First-principles data

Compound; Case; Theory; Remark; Infrared band strength per cell for out-of-plane polarisation [km/mol]
Si(110) surface with all other sites capped by H; band of the wag of SiH2 bonded to two Si (one mode per cell) at the reacting site after the step Si2H6(g) → Si2H5* + H* (at two bonded surface atoms (bare Si and bare Si)), 1.3 nm² cell; r2SCAN+rVV10; "not checked against measurements; this method's intensities are noisy on Si and Ge, and weak ones by twofold or more; the product may have lower forms"; 58
α-cristobalite SiO2(101) surface with 4.9 single silanol groups per nm²; "band of the rock of CH3 bonded to N (mixed with the antisymmetric deformation of CH3 bonded to N; the highest in wavenumber of 3 such; 2 modes per cell) at the reacting site after the step O-H* + HfCp(NMe2)3 → O-Hf(C5H5)(NMe2)2* + HNMe2, 1.6 nm² cell"; DFT-PBEsol; "not checked against measurements; the product may have lower forms"; 39
β-Si3N4(0001) with surface densities of 6.0 nm⁻² for NH2 and 6.0 nm⁻² for NH; band of the symmetric N-H stretch of weakly hydrogen-bonded NH2 bonded to Si (5 modes per cell) at the reacting site before the step N-H* + Hf(NEtMe)4 → N-Hf(NEtMe)3* + HNEtMe, 1.5 nm² cell; r2SCAN+rVV10; not checked against measurements; 0.0